Computed values

Within PET-OMat-S (machine-learned potential), Nb₁₀Si₇ (#162) is found to have a lowest optical phonon at the zone centre (negative if imaginary) of 114.2 cm⁻¹. LaAuOS (#67) was studied in PBEsol, where its formation energy equals -2.1 eV/atom. CsRb3P2Cl10 (Pmm2) was studied in r2SCAN, where its formation energy equals -1.5 eV/atom. Within GLLB-SC, Li8ZrSnO8 (Amm2) is found to have a mean electron effective mass of 0.76 m_e. Within GW (G₀W₀@PBE), WTeO₆ (#148) is found to have a median energy of the optical transitions of 6.876 eV. Within HSE06, ordered Sn₀.₇₅Si₀.₂₅C (#187) is found to have a calculated band gap of 0.0 eV. NaCa₃Ta₄N₈ (#166) (+0.75% [112̄0] uniaxial strain) was studied in r2SCAN, where its calculated band gap equals 0.0 eV. Pu4As3P (Pm-3m) (+1% biaxial strain in the (001) plane) was studied in MGGAC, where its net magnetic moment equals 2.5 μB/atom. palladium disulfide (#58) ((100) biaxial strain, ε = +3.6%) was studied in WC, where its density of states within about 0.2 eV of the Fermi level equals 0.549 states/eV per atom. Within MACE-MPA-0 (machine-learned potential), AlB4P4Sb (Imm2) is found to have an elastic Debye temperature of 524.7 K. Within r2SCAN, ordered Mg₂Sn₀.₅Si₀.₅O₄ (#156) (+1% [11̄00] uniaxial strain) is found to have a hole mass (harmonic mean over directions) of 3.606 m_e, an energy relative to the unstrained cell of 0.158 meV/atom and a uniaxial stress, positive in tension of 0.527 GPa. Within PBEsol, BaMg₂Ni₃ (#123) is found to have a density of states within about 0.2 eV of the Fermi level of 0.778 states/eV per atom. Mn₂FeAl₂B₂ (#65) was studied in RPA@PBEsol (remark: doubtful: it includes the strain energy of another functional's geometry), where its formation energy equals -0.4 eV/atom. Ag₇Cd (#225) (in the Ag₇In lattice) was studied in r2SCAN, where its calculated band gap equals 0.0 eV. PtReS₄ (#12) was studied in r²SCAN+rVV10, where its formation energy equals -0.4 eV/atom. La₄As₂SbBi (#10) (-1.2% [100] uniaxial strain) was studied in r2SCAN, where its lattice constant a equals 7.722 Å, its lattice constant b equals 4.526 Å, its lattice constant c equals 7.904 Å, its density equals 6.599 g/cm³, its mean distance to the nearest neighbour equals 3.149 Å and its shortest distance from As to its first shell of neighbours equals 3.104 Å. FePdS₂ (#187) was studied in PBEsol, where its density of states within about 0.2 eV of the Fermi level equals 0.851 states/eV per atom, its mean Fermi velocity equals 2.499 10⁵ m/s, its spin polarisation near the Fermi level equals -25.13 %, its largest spin moment on one atom equals 1.055 μB, its magnetocrystalline anisotropy (positive for an easy axis) equals -0.066 meV/atom and its magnetocrystalline anisotropy per volume (positive for an easy axis) equals -0.717 MJ/m³. Within r²SCAN+rVV10, Mo₂TiS₂Se₄ (#164) (in the Hf₂TiS₂Se₄ lattice) is found to have a density of states within about 0.2 eV of the Fermi level of 0.526 states/eV per atom. Nb₅B₆ (#65) (+0.5% [010] uniaxial strain) was studied in CHGNet 0.3.0 (machine-learned potential), where its energy relative to the unstrained cell equals 0.148 meV/atom and its uniaxial stress, positive in tension equals 0.839 GPa. YScCu₂O₂Se₂ (#99) was studied in MACE-MPA-0 (machine-learned potential), where its volume equals 16 Å³/atom. ordered Cd₀.₇₅Mg₀.₂₅S₀.₂₅Se₀.₇₅ (#156) was studied in PBEsol (remark: without LO-TO splitting), where its highest zone-center phonon frequency equals 294 cm-1. ordered Cu₂Zn₀.₅Cd₀.₅O₄ (#216) was studied in r2SCAN, where its onset of strong absorption (10 per μm) equals 1.384 eV, its reflectance at 589 nm equals 37.04 %, its refractive index at 589 nm equals 3.150, its extinction coefficient at 589 nm equals 1.670, its refractive index at 193 nm equals 1.308 and its extinction coefficient at 193 nm equals 0.532. Within HSE06+D3, ordered Ga₀.₈₇₅Al₀.₁₂₅Te₀.₃₇₅Se₀.₆₂₅ (#156) (8 GPa) is found to have a volume of 23 Å³/atom. Co4PtPd2Ni3 (P4mm) (at 20 GPa) was studied in HSE06, where its calculated band gap equals 0.0 eV.